Computed values

| crystal | system | functional | remark | energy of the final configuration relative to an isolated uncharged passivated centre and one H₂O molecule in vacuum [eV] |
|---|---|---|---|---|
| Si dangling bond back-bonded to two Si and one O near the HfO₂/Si(001) interface | 0.4 Å into the Si from interface 1, the upper (001) face of Si against HfO2, total charge 0, reaction: Si-H + H2O → Si-OH + H2 | RPBE | one path at one site in one model; not checked against measurements | 0.06 |
| Ga DB (As_2O back-bonded) near Al₂O₃/In₀.₅Ga₀.₅As(001) with cation termination | 0.5 Å into the In0.5Ga0.5As from interface 1, the upper cation-terminated (001) face of In0.5Ga0.5As against Al2O3, total charge 0, reaction: Ga-H + H2O → Ga-OH + H2 | HSE06 | one path at one site in one model; the products have a lower arrangement; not checked against measurements | -0.07 |